Fe₆PtPd₅ (P4/mmm, No. 123), -1.6% uniaxial strain along [100] | PBE (remark: doubtful) | elastic strain energy 3.080 meV per atom
ε-dititanium nitride, +1.5% uniaxial strain along [100] | MACE-MPA-0 (machine-learned potential) | elastic strain energy 1.771 meV per atom | uniaxial stress (tension positive) 3.030 GPa
In₄Al₂P₃As₃ (Pmm2, No. 25), -2% biaxial strain in the (001) plane | PET-OMat-S (machine-learned potential) | elastic strain energy 5.861 meV per atom | average in-plane stress (σ_xx + σ_yy)/2 (tensile > 0) -1.847 GPa
GeSi₉ (R3m, No. 160), -1% uniaxial strain along [1-100] | Tersoff (force field) | elastic strain energy 0.884 meV per atom | uniaxial stress (tension positive) -1.392 GPa